Computed values

Q: What does GGA-PBEsol give for the band of the antisymmetric C-H stretch of CH3 bonded to N (mixed with the symmetric C-H stretch of CH3 bonded to C; 2 modes per cell) at the reacting site before the step O-Hf(NEtMe)(OH)2* + H2O → O-Hf(OH)3* + HNEtMe (earlier: Hf(NEtMe)4 binds at O-H and loses NEtMe as HNEtMe, then H2O replaces the grafted group's NEtMe with OH, releasing HNEtMe (twice)) on α-cristobalite SiO2(101) with a single-silanol density of 4.9 nm⁻² (1.6 nm² per periodic cell)?
A: The mean bond distance of the stretching bonds is 1.108 angstrom.

Task: estimate the HSE06 on r2SCAN geometries result for an O atom (bonded to 4 In; 3.54 Å from the defect) at interstitial H (charge +1; as a hydroxyl; nearest metals Ga at 2.5 Å, In at 2.7 Å, Zn at 2.8 Å, Ga at 3.1 Å and In at 3.1 Å) in amorphous In-Ga-Zn oxide (In:Ga:Zn = 3:2:1) (remark: such values missed their lab check; a learned potential made the glass; includes a lasting rearrangement of the glass).
Answer: ¹⁷O quadrupolar coupling constant C_Q -3.50 MHz

Q: What does HSE06 ΔSCF on r2SCAN+rVV10 geometries give for a C atom (in C10H14IrO4; bonded to O and 2 C; one of 4 alike) of the adsorbed product of the step O-H* + Ir(acac)3 → O-Ir(acac)2* + Hacac on (-111)-oriented monoclinic HfO2 after surface hydroxylation (2.3 × 10¹⁴ terminal and 2.3 × 10¹⁴ bridging OH groups/cm²) (adsorbate coverage of 0.76 per nm²) (remark: its lab check passed, but had no case like this; the product may have lower forms; less sure, as electrons probably drifted into a level that the hole pulls down)?
A: The C 1s core ionization energy (relative to the vacuum level of the surface with no adsorbate, calibrated using one experimental peak) is 292.00 eV.

Task: estimate the r2SCAN+rVV10 result for La-doped zinc-blende ZnO (8.33% of cation sites) with 4.17% compensating cation vacancies (cell and ions relaxed to zero stress, single Zn42La4O48 SQS cell) (remark: not checked against measurements).
Answer: unit-cell edge length a 4.587 angstrom

Q: What does r2SCAN+rVV10 give for the reaction As-As + HCl → As-Cl + H-As of one molecule with one As-As bond in non-crystalline As2Se3 (at one 2.52 Å bond picked as typical, with the attacked As bonded to 2 Se and 1 As, and the leaving As to 2 Se and 1 As at angles of 93° and 106° to the bond, with the molecule beside it, before it reacts) (remark: a learned potential made the glass)?
A: The d(As_attacked–As_leaving) is 2.52 angstrom, the distance between the attacked As and the Cl of the molecule is 6.05 angstrom, the distance between the attacking molecule's chlorine and the transferring hydrogen is 1.33 angstrom and the As···H distance (leaving atom to transferred atom) is 5.47 angstrom.

Task: estimate the harmonic transition-state theory on RPBE//rev-vdW-DF2 result for the AlCl–Br bond-breaking step AlBrCl* → AlCl* + Br* on Al-terminated D023-ZrAl3(110).
Answer: base-10 logarithm of the forward reaction rate constant in s⁻¹ at 200 °C 10.7, base-10 logarithm of the forward reaction rate constant in s⁻¹ at 300 °C 11.0, base-10 logarithm of the forward reaction rate constant in s⁻¹ at 400 °C 11.3 and log10 of the reverse reaction rate per site in s⁻¹ at unit coverages and 300 °C 10.6

Task: estimate the r²SCAN result for interstitial Cl in amorphous In-Ga-Zn-O with an In:Ga:Zn atomic ratio of 1:2:1 (charge -1, as a chloride ion, with Cl bonded to Zn at 2.30 Å, In at 2.82 Å) (remark: a learned potential made the glass).
Answer: highest harmonic vibrational frequency of the defect atoms (host fixed) 296 1/cm and Bader partial charge on that chlorine -0.70 e

Q: What does transition-state theory on r2SCAN+rVV10 give for the reaction O-H* + Ga2Cl6 → O-Ga2Cl5* + HCl (first ligand exchange) on hydroxylated α-Al2O3(0001), with 15.3 bridging OH per nm² (1.37 nm² cell) (remark: this method missed its lab check on barriers; a barrierless path may exist; a higher saddle may lie on the way; the products lie above the transition state)?
A: The log10 of the rate constant in s⁻¹ from the adsorbed state at 100 °C is -1.0, the log10 of the rate constant in s⁻¹ from the adsorbed state at 200 °C is 2.0, the log10 of the rate constant in s⁻¹ from the adsorbed state at 300 °C is 4.0 and the log10 of the rate constant in s⁻¹ from the adsorbed state at 400 °C is 5.4.

Q: What does rev-vdW-DF2 on r2SCAN+rVV10 geometries give for the reaction Se-Se + H2 → Se-H + H-Se of one molecule with one Se-Se bond in amorphous GeSe2 (at one 2.35 Å bond picked as typical, with the attacked Se bonded to 1 Se and 1 Ge, and the leaving Se to 1 Se and 1 Ge at an angle of 94° to the bond) (remark: barely checked against measurements; a learned potential made the glass; other bonds change too; probably about 0.2 eV too low, to judge by coupled cluster on molecules)?
A: The transition state energy ETS (referenced to the free gas and pristine glass) is 1.29 eV and the activation barrier ΔE‡ referenced to the molecule's most stable precursor state at the bond is 1.42 eV.

Task: estimate the r2SCAN+rVV10 result for the reaction OH* + tBuOH → OtBu* + H2O (surface group's replacement) on hydroxylated anatase TiO2(001), with 4.7 terminal OH per nm² (1.28 nm² cell).
Answer: zero-point energy correction to the activation energy from the adsorbed state -0.11 eV, ΔE_ZPE of the TS with respect to the separated reactants -0.09 eV, change in the pre-reaction adsorption energy on including ZPE 0.02 eV and ΔE_ZPE of the overall reaction, from separated reactants to separated products -0.10 eV

Task: estimate the r2SCAN+rVV10 result for the band of the twist of SiH2 bonded to Ge and Si (mixed with the rock of SiH3 bonded to Si; wag of SiH2 bonded to Ge and Si; one mode per cell) at the reacting site after the step Si2H6(g) → Si2H5* + H* (at the two atoms of one dimer (bare Si and bare Ge)) on Si(001)-(2×1):H surface (termination intact outside the sites involved) (2.4 nm² per periodic cell) (remark: not checked against measurements; the product may have lower forms).
Answer: IIR per cell (E ⊥ surface) 4.9 km/mol

Task: estimate the r2SCAN+rVV10 result for the etch step (*N)SiF3 + H(g) → *N• + SiHF3(g) (H• breaking the last Si-N back bond, from the Si side; once the site has reacted with 2 HF) on β-Si3N4(0001) with 6.0 × 10¹⁴ NH2/cm² and 6.0 × 10¹⁴ NH/cm² (A_cell = 1.50 nm²) (remark: the saddle covers only a later part of the step).
Answer: ZPE correction to the activation energy from the adsorbed state 0.12 eV and ΔE_ZPE of the transition state vs. separated reactants 0.17 eV